Computed values

| compound | space group | system | method | remark | result |
|---|---|---|---|---|---|
| CdTiGa₂ | P4/mmm | - | PBEsol | - | average DOS within approximately ±0.2 eV of the Fermi level 0.351 states/eV per atom; average electron speed at the Fermi level 6.068 10⁵ m/s; Voigt–Reuss–Hill shear modulus 54.40 GPa; E_VRH 139.2 GPa; single-crystal elastic constant C11 172.2 GPa; single-crystal elastic constant C12 73.12 GPa |
| InSnSb | P6₃mc | - | MACE-MPA-0 (machine-learned potential) | - | lowest optical-branch frequency at the BZ center (negative for an imaginary mode) 38.03 cm-1 |
| germanium disulphide | P4₂/nmc | at 3 GPa | r2SCAN50 | - | calculated minimum direct energy gap 5.245 eV |
| monoclinic silver antimony disulfide | C2/c | started as Cc | LDA | - | energy relative to the C2/c phase 0.000 meV atom⁻¹ |
| Ir₃NiGe₄ | Pm | - | PBEsol | - | average DOS within approximately ±0.2 eV of the Fermi level 0.362 states/eV per atom |
| HgZn₃S₃Te | R3m | +1.6% biaxial strain in the (0001) plane | PBEsol | - | strain energy 3.630 meV atom⁻¹; average in-plane stress (tensile positive) 1.683 GPa |
| MgAu₂CoC | P4/mmm | on the lattice of MgRh2CoC | MS2 | - | average DOS within approximately ±0.2 eV of the Fermi level 0.384 states/eV per atom; spin polarization P close to the Fermi level -58.87 %; largest single-site spin moment (m_max) 1.254 μB |
| MoIr₂Co | Amm2 | - | HSE06 | doubtful | volume per atom 14 Å^3/atom |